{"compound": "Ga2CO", "space_group": "R3m, no. 160", "method": "SevenNet-l3i5 (machine-learned potential)", "shear modulus (VRH average) [GPa]": 58.12, "modulus of elasticity (Hill average) [GPa]": 151.9, "elastic constant C11 [GPa]": 270.1, "elastic constant C12 [GPa]": 138.9, "elastic constant C13 [GPa]": 62.79, "elastic constant C33 [GPa]": 172.1}
{"compound": "lithium orthothioborate", "space_group": "Pnma, no. 62", "system": "beryllium incorporated on the boron sublattice, sublattice concentration 1/4", "method": "DFT-PBEsol", "a-axis lattice constant [angstrom]": 8.165, "b-axis length [angstrom]": 9.822, "lattice parameter c [angstrom]": 6.171, "average of the 3 shortest interatomic distances from the doping site [angstrom]": 2.017, "relative change in mean atomic volume [%]": -0.616}
{"compound": "Bi2SeTe2", "space_group": "R3m, no. 160", "system": "ultrathin sheet, 2 layers thick", "method": "DFT (LDA)", "remark": "doubtful", "ionisation energy [eV]": 5.90}
{"compound": "HfNbN2", "space_group": "P-6m2, no. 187", "method": "DFT-r2SCAN", "volume [Å^3/atom]": 11.1}
{"compound": "In4Sn", "space_group": "C2/m, no. 12", "system": "(0 1 0)-oriented surface, thickness t = 7.1 Å", "method": "DFT-PBE", "density of states within about 0.2 eV of the Fermi energy [states/eV per atom]": 0.600}
{"compound": "GeSb2Se2Te2", "space_group": "R-3m, no. 166", "system": "(10-11)-oriented surface, thickness t = 10.6 Å", "method": "DFT-PBEsol", "ionisation energy [eV]": 4.51}
{"compound": "MoAlB MAB phase", "system": "(0 0 1)-oriented surface, thickness t = 10.8 Å", "method": "DFT-PBE", "remark": "doubtful: it includes the strain energy of another functional's geometry", "surface energy [J/m2]": 2.75}
{"compound": "cubic aluminum phosphide", "method": "DFT-r2SCAN", "formation energy from the elements [eV atom⁻¹]": -0.75, "experiment": "formation enthalpy -164.4 kJ/mol (cubic, 298 K)"}